We ran BLYP+D3(BJ) on delafossite GaAgO2 (space group R-3m) (-3% axial strain in the [1-100] direction) and found that its energy difference ΔE with respect to the unstrained lattice is 7.095 meV atom⁻¹ and its uniaxial stress (tension positive) is -5.933 GPa.